DFT results

[PBEsol] Fe₅Pt₄Ni in Pmmm, #47: density of states within about 0.2 eV of the Fermi energy = 0.654 states/eV per atom, spin polarization ratio near the Fermi energy = -37.14 %, maximum local spin moment = 2.825 μ_B, orbital magnetic moment of the most magnetic element = 0.059 μ_B, Hill shear modulus = 104.7 GPa, Hill-averaged Young's modulus = 272.6 GPa
[OFR2] FeMgIn₃ in Pm3̄m, #221 (remark: not the ground state; doubtful): density of states within about 0.2 eV of the Fermi energy = 0.605 states/eV per atom
[WC] NiAl₃ in Pmmm, #47: density of states within about 0.2 eV of the Fermi energy = 0.405 states/eV per atom, average Fermi velocity = 7.288 10⁵ m/s
[PBEsol] Zr2ZnN in Cmcm: density of states within about 0.2 eV of the Fermi energy = 0.494 states/eV per atom, Hill shear modulus = 86.53 GPa, Hill-averaged Young's modulus = 218.3 GPa, Poisson's ratio (Voigt–Reuss–Hill average) = 0.262, vL (polycrystal) = 6.124 km s⁻¹, S-wave velocity of the polycrystalline material = 3.480 km s⁻¹
[PBEsol] MnFeZrGe₂ in I4̄m2, #119, biaxially strained by +1% in the (110) plane: density of states within about 0.2 eV of the Fermi energy = 0.660 states/eV per atom, spin polarization ratio near the Fermi energy = -27.16 %, maximum local spin moment = 2.365 μ_B, strain-induced change in total energy = 2.673 meV atom⁻¹, mean in-plane stress (negative in compression) = 2.922 GPa
[PBEsol] Zn₆IrPt in P4/mmm, #123: density of states within about 0.2 eV of the Fermi energy = 0.278 states/eV per atom
[SCAN+rVV10] ZrNiBi in Cmcm, #63: density of states within about 0.2 eV of the Fermi energy = 0.573 states/eV per atom
[PBEsol+SOC] Mn₃Fe in P6₃/mmc, #194: density of states within about 0.2 eV of the Fermi energy = 1.247 states/eV per atom
[PBEsol] V₆CrFe in Cmmm, #65, at a pressure of 5 GPa: density of states within about 0.2 eV of the Fermi energy = 1.095 states/eV per atom
[SCAN+rVV10] MgCu₂PbSe₄ in I4̄, #82: density of states within about 0.2 eV of the Fermi energy = 0.258 states/eV per atom
[PBEsol] V₂RuNi₂Si₄ in P3m1, #156: density of states within about 0.2 eV of the Fermi energy = 0.754 states/eV per atom, spin polarization ratio near the Fermi energy = 14.18 %, maximum local spin moment = 0.517 μ_B, magnetocrystalline anisotropy energy (positive for an easy axis) = -0.018 meV atom⁻¹, MAE per unit volume (positive for easy-axis anisotropy) = -0.209 MJ/m³, orbital magnetic moment of the most magnetic element = -0.011 μ_B
[r2SCAN] D019 WCo₃ in P6₃/mmc, #194, biaxially strained by -1.2% in the (0001) plane: density of states within about 0.2 eV of the Fermi energy = 0.576 states/eV per atom, spin polarization ratio near the Fermi energy = 15.74 %, maximum local spin moment = 0.750 μ_B
[PBEsol+SOC] Fe₂Si in P3̄m1, #164: density of states within about 0.2 eV of the Fermi energy = 0.580 states/eV per atom, maximum local spin moment = 2.519 μ_B, maximum magnitude of the site-projected orbital moment = 0.044 μ_B
[WC] α-MoB2 in P6/mmm: density of states within about 0.2 eV of the Fermi energy = 0.486 states/eV per atom, average Fermi velocity = 6.463 10⁵ m/s
[PBEsol+U+SOC] hcp La in P6₃/mmc, #194: density of states within about 0.2 eV of the Fermi energy = 1.800 states/eV per atom
[v2-sregTM] Ti₃VTe₆ in R3̄, #148: density of states within about 0.2 eV of the Fermi energy = 0.582 states/eV per atom, spin polarization ratio near the Fermi energy = 24.61 %, maximum local spin moment = 2.173 μ_B
[HSE12s] A15 V3Sn in Pm-3n, -0.5% biaxial strain in the (111) plane: density of states within about 0.2 eV of the Fermi energy = 0.792 states/eV per atom, strain-induced change in total energy = -0.111 meV atom⁻¹, mean in-plane stress (negative in compression) = 0.110 GPa
[rev-vdW-DF2] B2 VRu: density of states within about 0.2 eV of the Fermi energy = 1.692 states/eV per atom, average Fermi velocity = 2.996 10⁵ m/s, Hill shear modulus = 82.14 GPa, Hill-averaged Young's modulus = 223.3 GPa, elastic stiffness constant C11 = 342.9 GPa, elastic stiffness constant C12 = 225.4 GPa
[BEEF-vdW] FePd2Ni6 in C2/m: density of states within about 0.2 eV of the Fermi energy = 1.088 states/eV per atom, spin polarization ratio near the Fermi energy = -72.20 %, maximum local spin moment = 2.930 μ_B
[PBEsol] HfSb in P6₃/mmc, #194: density of states within about 0.2 eV of the Fermi energy = 0.342 states/eV per atom
[PBEsol] fluorite-type PtAl2 in Fm-3m: density of states within about 0.2 eV of the Fermi energy = 0.392 states/eV per atom, average Fermi velocity = 9.994 10⁵ m/s
[PBEsol] Ti4AuC2As in P-6m2, +1.5% uniaxial strain along [11-20]: density of states within about 0.2 eV of the Fermi energy = 0.660 states/eV per atom, strain-induced change in total energy = 0.381 meV atom⁻¹, applied uniaxial stress (σ > 0 for tension) = 1.503 GPa
[rVV10] CuGaSb in I4mm, #107: density of states within about 0.2 eV of the Fermi energy = 0.415 states/eV per atom, average Fermi velocity = 8.254 10⁵ m/s
[WC] cubic Laves phase UIr₂: density of states within about 0.2 eV of the Fermi energy = 1.588 states/eV per atom, spin polarization ratio near the Fermi energy = 39.84 %, maximum local spin moment = 1.151 μ_B